[r2SCAN] wurtzite GaN (space group P63mc), Sb on N's site, net spin 1 μB at charge +3 and 2 μB at charge +2 (remark: the spin is unsure; a lower electronic state was found; one charge would lose its carrier to a band; from an extrapolated curve; such values missed their lab check): Franck–Condon energy E_FC in final charge state +3, from the ground-state geometry of initial charge state +2 = 0.36 eV, Huang-Rhys parameter for charge state +3, from the relaxed geometry of charge state +2 = 12
[DD-r2SCAN] m-hafnium(IV) oxide, Co atom occupying a Hf lattice site (Co_Hf), net spin 4 μB at charge -1 and 3 μB at charge -2 (remark: such values missed their lab check): Franck–Condon energy E_FC in final charge state -1, from the ground-state geometry of initial charge state -2 = 0.99 eV, Huang-Rhys parameter for charge state -1, from the relaxed geometry of charge state -2 = 21, effective phonon energy ħΩ in charge state -1, along the -1/-2 configuration coordinate = 41 meV, Franck–Condon energy E_FC in final charge state -2, from the ground-state geometry of initial charge state -1 = 1.05 eV, Huang-Rhys parameter for charge state -2, from the relaxed geometry of charge state -1 = 23, effective phonon energy ħΩ in charge state -2, along the -1/-2 configuration coordinate = 39 meV
[HISS] α-quartz silicon(IV) oxide (space group P3_221, no. 154), Hf atom occupying a Si lattice site paired with a H interstitial (Hf_Si–H_i), net spin 1 μB at charge 0 and 0 μB at charge -1, in a metastable form at charge 0 (remark: one charge is never the lowest (negative U); such values missed their lab check): Franck–Condon energy E_FC in final charge state 0, from the ground-state geometry of initial charge state -1 = 2.34 eV, Franck–Condon energy E_FC in final charge state -1, from the ground-state geometry of initial charge state 0 = 3.32 eV
[DD-r2SCAN] 4H-carborundum, Pt atom occupying a Si lattice site (Pt_Si), on the hexagonal site of Si, net spin 2 μB at charge 0 and 3 μB at charge -1 (remark: the spin is unsure; such values missed their lab check): Franck–Condon energy E_FC in final charge state 0, from the ground-state geometry of initial charge state -1 = 0.29 eV, Huang-Rhys parameter for charge state 0, from the relaxed geometry of charge state -1 = 4.0, effective phonon energy ħΩ in charge state 0, along the 0/-1 configuration coordinate = 60 meV, Franck–Condon energy E_FC in final charge state -1, from the ground-state geometry of initial charge state 0 = 0.31 eV, Huang-Rhys parameter for charge state -1, from the relaxed geometry of charge state 0 = 4.2, effective phonon energy ħΩ in charge state -1, along the 0/-1 configuration coordinate = 63 meV
[HSE06] β-Si3N4 (space group P63/m), P on N's site, on the N site with 3 Si neighbours at a mean 1.73 Å, net spin 1 μB at charge +1 and 0 μB at charge 0, in a metastable form at charge 0 (remark: one charge is never the lowest (negative U); such values missed their lab check): Franck–Condon energy E_FC in final charge state +1, from the ground-state geometry of initial charge state 0 = 0.75 eV, Huang-Rhys parameter for charge state +1, from the relaxed geometry of charge state 0 = 10, effective phonon energy ħΩ in charge state +1, along the +1/0 configuration coordinate = 63 meV, Franck–Condon energy E_FC in final charge state 0, from the ground-state geometry of initial charge state +1 = 0.80 eV, Huang-Rhys parameter for charge state 0, from the relaxed geometry of charge state +1 = 11, effective phonon energy ħΩ in charge state 0, along the +1/0 configuration coordinate = 66 meV
[HSE06] Si (elemental silicon), Ti interstitial (Ti_i), net spin 2 μB at charge +2 and 3 μB at charge +1 (remark: this level is far from its measurements; such values missed their lab check): Franck–Condon energy E_FC in final charge state +2, from the ground-state geometry of initial charge state +1 = 0.06 eV, Huang-Rhys parameter for charge state +2, from the relaxed geometry of charge state +1 = 2.2, effective phonon energy ħΩ in charge state +2, along the +2/+1 configuration coordinate = 27 meV, Franck–Condon energy E_FC in final charge state +1, from the ground-state geometry of initial charge state +2 = 0.06 eV, Huang-Rhys parameter for charge state +1, from the relaxed geometry of charge state +2 = 2.2, effective phonon energy ħΩ in charge state +1, along the +2/+1 configuration coordinate = 28 meV
[HSE06] corundum (aluminum(III) oxide), P atom occupying an Al lattice site (P_Al), net spin 0 μB at charge -2 and 1 μB at charge -3 (remark: one charge is never the lowest (negative U); such values missed their lab check): Franck–Condon energy E_FC in final charge state -2, from the ground-state geometry of initial charge state -3 = 2.13 eV, Huang-Rhys parameter for charge state -2, from the relaxed geometry of charge state -3 = 45, effective phonon energy ħΩ in charge state -2, along the -2/-3 configuration coordinate = 42 meV, effective phonon energy ħΩ in charge state -3, along the -2/-3 configuration coordinate = 44 meV, PL FWHM (0 K, hole capture, initial charge -3) = 0.75 eV
[DD-r2SCAN] C (space group Fd-3m), Os on C's site, net spin 0 μB at charge 0 and 1 μB at charge -1 (remark: such values missed their lab check): Franck–Condon energy E_FC in final charge state 0, from the ground-state geometry of initial charge state -1 = 0.34 eV, Huang-Rhys parameter for charge state 0, from the relaxed geometry of charge state -1 = 12, effective phonon energy ħΩ in charge state 0, along the 0/-1 configuration coordinate = 29 meV, Franck–Condon energy E_FC in final charge state -1, from the ground-state geometry of initial charge state 0 = 0.24 eV, Huang-Rhys parameter for charge state -1, from the relaxed geometry of charge state 0 = 10, effective phonon energy ħΩ in charge state -1, along the 0/-1 configuration coordinate = 24 meV
[HISS] monoclinic zirconium(IV) oxide (space group P2_1/c, no. 14), In atom occupying a Zr lattice site (In_Zr), net spin 2 μB at charge +1 and 1 μB at charge 0 (remark: the same atoms are lower as another defect; such values missed their lab check): Franck–Condon energy E_FC in final charge state +1, from the ground-state geometry of initial charge state 0 = 1.31 eV, Huang-Rhys parameter for charge state +1, from the relaxed geometry of charge state 0 = 34, effective phonon energy ħΩ in charge state +1, along the +1/0 configuration coordinate = 34 meV, Franck–Condon energy E_FC in final charge state 0, from the ground-state geometry of initial charge state +1 = 1.36 eV, Huang-Rhys parameter for charge state 0, from the relaxed geometry of charge state +1 = 34, effective phonon energy ħΩ in charge state 0, along the +1/0 configuration coordinate = 36 meV
[HSE06] monoclinic InGaZnO4 (indium gallium zinc oxide) (space group P2/m, no. 10), Sn atom occupying an In lattice site paired with an O vacancy defect (Sn_In–Vac_O), with its cations ordered, on the In site with 6 O neighbours at a mean 2.19 Å and the O site with 3 In + 1 Zn neighbours at a mean 2.12 Å, net spin 1 μB at charge +2 and 0 μB at charge +1 (remark: one charge is never the lowest (negative U); the pair isn't bound at some charges; such values missed their lab check): Franck–Condon energy E_FC in final charge state +2, from the ground-state geometry of initial charge state +1 = 1.04 eV, Huang-Rhys parameter for charge state +2, from the relaxed geometry of charge state +1 = 45, effective phonon energy ħΩ in charge state +2, along the +2/+1 configuration coordinate = 19 meV, Franck–Condon energy E_FC in final charge state +1, from the ground-state geometry of initial charge state +2 = 0.91 eV, Huang-Rhys parameter for charge state +1, from the relaxed geometry of charge state +2 = 36, effective phonon energy ħΩ in charge state +1, along the +2/+1 configuration coordinate = 20 meV
[DD-r2SCAN] HfSiO4 (space group I41/amd), vacancy of O, net spin 0 μB at charge +2 and 1 μB at charge +1 (remark: one charge is never the lowest (negative U); such values missed their lab check): Franck–Condon energy E_FC in final charge state +2, from the ground-state geometry of initial charge state +1 = 2.77 eV, Franck–Condon energy E_FC in final charge state +1, from the ground-state geometry of initial charge state +2 = 2.22 eV
[HSE06] wurtzite AlN (space group P63mc), Hg on Al's site, net spin 2 μB at charge +1 and 1 μB at charge 0 (remark: such values missed their lab check): Franck–Condon energy E_FC in final charge state +1, from the ground-state geometry of initial charge state 0 = 0.49 eV, Huang-Rhys parameter for charge state +1, from the relaxed geometry of charge state 0 = 14, effective phonon energy ħΩ in charge state +1, along the +1/0 configuration coordinate = 24 meV, Franck–Condon energy E_FC in final charge state 0, from the ground-state geometry of initial charge state +1 = 0.56 eV, Huang-Rhys parameter for charge state 0, from the relaxed geometry of charge state +1 = 15, effective phonon energy ħΩ in charge state 0, along the +1/0 configuration coordinate = 28 meV